Calculated properties

When N on the Ga site in wurtzite gallium(III) nitride (charge +3, Cs symmetry, local vibrational mode: the highest of 6, mainly a stretch of N-N) is calculated with r2SCAN, the ω$_{harm}$ is 1126 1/cm, the harmonic frequency ω with nitrogen-15 substituted for the defect's nitrogen-14 atom is 1103 1/cm and the harmonic LVM frequency (¹⁵N instead of ¹⁴N on one atom 1.31 Å away from the defect nitrogen) is 1114 1/cm.
We ran PBEsol ΔSCF on r2SCAN+rVV10 geometries on an O atom (bonded to C and Al, and to Ge of the surface) of intact adsorbed AlMe2(OiPr) on p(2×2) asymmetric-dimer reconstruction of clean Ge(100) (coverage 0.78 per nm²) (remark: not checked against measurements) and found that its O 1s CLS vs. the central O of C–O–Al in gaseous Me2AlOiPr is -0.18 eV.
When an O atom (bonded to 1 Ga and 2 Zn; 3.47 Å from the defect) at an O vacancy with one H 4.0 Å away (charge -1; as H on metal; the missing O was bonded to 2 Ga and 2 Zn; the metals nearest to the vacant site are Ga at 1.3 Å, Zn at 1.8 Å, Zn at 2.0 Å, Zn at 3.1 Å and Ga at 3.6 Å) in amorphous In-Ga-Zn-O (In:Ga:Zn = 1:3:6) is calculated with LAK on r2SCAN geometries (remark: such values missed their lab check; a learned potential made the glass; metals trap two of the electrons, and in HSE06 such forms are almost never as stable as charge +1; includes a lasting rearrangement of the glass; the sign means little, as η is near 1), the oxygen-17 quadrupolar coupling C_Q is 3.52 MHz.
We ran RPBE//rev-vdW-DF2 on dissociation of adsorbed (CH3)2NNH2 into adsorbed N(CH3)2 and NH2 on Ir(111) with 1.9 cyclopentadienyl (Cp) per nm² already adsorbed (in-plane cell area 1.61 nm²) (remark: the layer has a lower arrangement that the search missed; the clean surface's cell may differ in width) and found that its ΔE$_{TS}$ relative to the clean surface (gas-phase reference for both) is 0.76 eV.
We ran LAK on r2SCAN geometries on an O atom (bonded to 2 In and 1 Ga; 2.88 Å from the defect) at an O vacancy holding one H (charge +1; as H on metal; the missing O was bonded to 1 In and 2 Ga; nearest metals Ga at 1.9 Å, In at 2.2 Å, Ga at 2.3 Å, Ga at 3.1 Å and Ga at 3.7 Å) in amorphous In-Ga-O with In:Ga = 1:2 (remark: such values missed their lab check; a learned potential made the glass) and found that its oxygen-17 quadrupolar coupling C_Q is 5.64 MHz.
When Si on the Sb site in zincblende gallium(III) antimonide (charge -1, Td symmetry, local vibrational mode: the only one, 3-fold degenerate) is calculated with RPBE at r2SCAN's lattice, the ω$_{harm}$ (64-site cell, 1 k-point) is 360 1/cm.
When the reaction Mo(N(CH3)2)4* → Mo(N(CH3)2)3* + N(CH3)2* on Mo(110) precovered with 5.7 CH3 per nm² (1.75 nm² cell) is calculated with harmonic transition-state theory on optB88-vdW//rev-vdW-DF2 (remark: the same calculation in rev-vdW-DF2 missed its lab check on clean surfaces' barriers; any barrier to entering the layer is left out; may be too fast, as any rise to the separated fragments isn't counted), the log₁₀ of the reaction probability per gas-surface collision at 300 °C, without blocking by the layer is -7.4.
When the sublimation Hf2(thd)2(OiPr)6(s) → Hf2(thd)2(OiPr)6(g) (molecular crystal, space group P-1, 1 formula unit per primitive cell, an ordered model of a disordered crystal) is calculated with PBE0-D4//rev-vdW-DF2 (remark: the same calculation in rev-vdW-DF2 missed its lab check on differences between like compounds), the sublimation energy at 0 K without ZPE is 155.4 kJ/mol, the enthalpy of sublimation at 298 K is 153.7 kJ/mol and the D4 term of the sublimation energy excluding zero-point and thermal effects is 190.5 kJ/mol.
When W in an interstitial position in sapphire (aluminium oxide) (net spin 0 μB at charge 0 and 1 μB at charge -1) is calculated with HISS (remark: a lower electronic state was found; one charge is never the lowest (negative U); such values missed their lab check), the Franck–Condon relaxation energy in charge state 0 after a vertical transition from charge state -1 is 3.19 eV.
When the aqueous cleavage of the Si-Si bond of SiH(OH)-SiH2 in the ring SiH(OH)(SiH2)5 (a cluster model of amorphous silicon) by F⁻ (3 further explicit waters, etchant at 1 mol/L, associative path) is calculated with ωB97M-V/C-PCM//B3LYP-D4 (remark: this method missed its lab check), the G(reactant complex) − G(separated reactants) at 25 °C is 20.4 kJ/mol, the Gibbs energy of activation Δ‡G for TS1 measured from the isolated reactants (formation of the Si-F bond, 25 °C) is 37.9 kJ/mol, the Gibbs free energy at 25 °C of adduct intermediate Int1 referenced to the infinitely separated reactants is 26.6 kJ/mol, the ΔG of the second intermediate vs. separated reactants (bond broken, new group bound to the center, 25 °C) is 31.0 kJ/mol, the free energy of the H-transfer transition state TS3 relative to the isolated reactants at 25 °C is 34.2 kJ/mol and the free energy of the product complex with respect to the isolated reactants at 25 °C is -58.1 kJ/mol.
We ran LC-ωPBE-D3(BJ)/SMD//B3LYP-D4 with no outer waters on the aqueous conversion of [Ba(C5H7O2)(H2O)7]⁺ (distorted capped square antiprismatic, singlet, ligand bound by 2 carbonyl O) to [Ba(C5H7O2)(H2O)6]⁺ (dodecahedral, singlet, ligand bound by 2 carbonyl O) (balanced by liquid water; ligand, in any protonation state: acetylacetonate) (remark: not checked against measurements) and found that its Gibbs energy change under standard-state conditions at 25 °C is -10.8 kJ/mol.
When the aqueous cleavage of the Nb-O bond of NbO(OH)2-ONbO(OH)2 (a cluster model of Nb2O5) by H3PO4 (3 further explicit waters, etchant at 1 mol/L, a path on which the metal first binds the new group) is calculated with PBE0-D3(BJ)/SMD//B3LYP-D4 (remark: this method missed its lab check; the metal has fewer neighbors than in many solids, so may react far more easily than its film; the metal may hold too few waters; ωB97M-V's barriers on metals are below measured ones; forms with a further bridge, which can be much lower, were left out), the effective activation Gibbs energy at 25 °C (maximum rise above the lowest preceding minimum, reactants included) is 30.5 kJ/mol and the lg(k/s⁻¹) per bond from Eyring theory at 25 °C and c(etchant) = 1 mol/L is 7.4.